InGaCl2Br2 (space group C2/m), under biaxial strain of +2% in the (100) plane, other dimensions fixed by rev-vdW-DF2 → energy relative to the unstrained cell 3.619 meV/atom, mean in-plane stress, positive in tension 1.128 GPa
ordered In0.25Ga0.75Se (space group P3m1), +0.75% uniaxial deformation along [11-20] by PET-OMat-S+D3(BJ) (machine-learned potential) → energy relative to the unstrained cell 0.282 meV/atom, uniaxial stress, positive in tension 0.509 GPa
wurtzite aluminum monophosphide (space group P63mc), uniaxial strain ∥ [1-100]: +3%, transverse dimensions constant by GFN1-xTB (tight binding) → energy relative to the unstrained cell 7.006 meV/atom, uniaxial stress, positive in tension 3.375 GPa
CsKO (space group F-43m), +1.6% (111) biaxial strain by DFT-LDA → energy relative to the unstrained cell 0.066 meV/atom, mean in-plane stress, positive in tension 0.089 GPa
Si2GeO6 (space group C222), +0.75% (001) biaxial strain by rigid-ion Morse (force field) → energy relative to the unstrained cell 0.681 meV/atom, mean in-plane stress, positive in tension 0.973 GPa
PdSeS (space group P21/c), +1% biaxial strain in the (001) plane, other dimensions held by rev-vdW-DF2 → energy relative to the unstrained cell 1.447 meV/atom, mean in-plane stress, positive in tension 1.263 GPa
ordered Ga0.875Al0.125As (space group Cm), -1% (100) biaxial strain by PET-OMAD-S (machine-learned potential) → energy relative to the unstrained cell 2.108 meV/atom, mean in-plane stress, positive in tension -1.507 GPa
33R-carborundum (space group R3m), +3% uniaxial deformation along [11-20] by MEAM (force field) → energy relative to the unstrained cell 10.03 meV/atom, uniaxial stress, positive in tension 10.28 GPa